{"formula": "Hg3PbS3Te", "sg": "Pmn21", "xc": "PET-OMat-S+D3(BJ) (machine-learned potential)", "atomic volume [Å³ per atom]": 27.3}
{"formula": "Sr2Cu", "sg": "I4/mmm", "xc": "r²SCAN+SOC", "atomic volume [Å³ per atom]": 35.0}
{"formula": "rhombohedral barium strontium manganese oxide (Ba2SrMn2O8)", "sg": "R-3m", "case": "+1.5% biaxial strain in the (0001) plane", "xc": "HSE12", "atomic volume [Å³ per atom]": 15.3}
{"formula": "Ca4TeSeF4", "sg": "Cmmm", "case": "+2% biaxial strain in the (001) plane", "xc": "DFT-HSE06", "atomic volume [Å³ per atom]": 19.2}